Simulation summary

| crystal | symmetry | theory | mean atomic volume [Å3/atom] |
|---|---|---|---|
| CsNa2As | Fm-3m | DFT (LDA) | 26.7 |